[r²SCAN] tetragonal Sc-Ta-Rh compound Sc4TaRh5 (P4/mmm): mean Bader charge on scandium atoms = 1.57 e, mean Bader charge on tantalum atoms = 1.33 e, mean Bader charge on rhodium atoms = -1.52 e
[r²SCAN] tetragonal La-Rh-Ir-Sn compound La2RhIr3Sn4 (P-4m2): unscreened plasma frequency = 3.67 eV, √⟨v_F²⟩ = 4.57 ×10⁵ m/s, ρλ = 17.8 ×10⁻¹⁶ Ω m², minimum plasma frequency = 2.09 eV, largest principal plasma frequency = 4.24 eV, resistivity × MFP along the best axis = 13.5 ×10⁻¹⁶ Ω m²
[r²SCAN] orthorhombic ordered SrGa1.5Al0.5 (Fmmm): Sr-4d N(EF) per eV per Sr atom = 0.41, Ga-4s N(EF) per eV per Ga atom = 0.007, Ga-4p N(EF) per eV per Ga atom = 0.40, Al-3p N(EF) per eV per Al atom = 0.39
[r²SCAN] EuHf(AsO4)2 (C2): number of electrons in occupied 5d states per Eu atom = 0.7, VBM-referenced center of mass of the occupied Eu 5d partial DOS = -6.70 eV, number of electrons in occupied 4f states per Eu atom = 7.0, VBM-referenced center of mass of the occupied Eu 4f partial DOS = -0.07 eV, number of electrons in occupied 5d states per Hf atom = 1.5, VBM-referenced center of mass of the occupied Hf 5d partial DOS = -7.71 eV
[HSE06] Rb3Ag(PO4)2 (P-1): theoretical VBM–CBM gap = 2.15 eV
[r²SCAN+rVV10] monoclinic rubidium thulium neptunium sulfide (Rb2Tm2NpS6) (C2/m), recoil-free γ-ray resonance absorption by neptunium-237: Np Mössbauer shift δ (w.r.t. NpAl2) = -4 mm/s
[r²SCAN] Y3CuZn2 (P4/mmm): bulk modulus K = 68 GPa
[r²SCAN+rVV10] rhombohedral erbium iron iodide (Er7FeI12) (R-3): average volume per atom = 35.3 Å^3/atom
[r²SCAN shifted to the HSE06 gap] tetragonal yttrium copper magnesium oxide (YCuMg14O16) (P4/mmm): n∞ = 1.74, high-frequency dielectric constant = 3.02, refractive index at a wavelength of 589 nm = 1.76, long-wavelength Δn = 0.012, birefringence value (Δn) at λ = 589 nm = 0.016, direct absorption onset at α = 1 μm⁻¹ = 4.06 eV
[r²SCAN+U] NiFe3Sb2(PO4)6 (R3): magnetization M = 0.00 μB per atom
[r²SCAN] monoclinic CrOSe (C2/m): m*_DOS (electrons) = 3.5 m₀, effective density of states in the conduction band at 300 K = 1.7e+20 cm^-3, energy of the next same-spin conduction band above the lowest conduction band = 0.84 eV, mh = 0.78 m₀, density-of-states mass md* for holes = 1.6 m₀, effective valence band density of states (300 K) = 4.9e+19 cm^-3
[r²SCAN+rVV10] orthorhombic CuYCaTe2Se (Cmcm): hull distance = 36 meV per atom, cohesion energy = 4.53 eV per atom, density = 5.63 g/cm3, heat of formation with spin-orbit effects included = -1.459 eV per atom